DFT results

Crystal	Space group	System	Theory	r_min(Ba–N), charge state q = 0 [Å]	Barium displacement from the lattice site in the 0 charge state [Å]	r_min(Ba–N), charge state q = -1 [Å]	Barium displacement from the lattice site in the -1 charge state [Å]
YAl3N4	Cm, monoclinic	Ba dopant on an Al site (Ba_Al), atomically ordered alloy, substitution at the 2a Wyckoff site, 4 neighbouring N atoms, average site–N distance 1.96 Å	DFT (r2SCAN)	2.48	0.17	2.50	0.11